Computed values

aqueous species Fe(C3H11N2)(OH)(H2O)4³⁺, octahedral, sextet, ligand bound by 1 amine N, protonated at amine N; ligand, in any protonation state: 1,3-diaminopropane by ωB97M-V/SMD//B3LYP-D4 with no outer waters -> IAO charge on Fe 1.89 e, intrinsic atomic orbital charge on the 1,3-diaminopropane ligand 1.19 e, mean IAO partial charge on the H₂O ligands 0.12 e, hydroxide ligand IAO charge -0.55 e, IAO charge on the most positive H 0.448 e, Fe spin population 4.29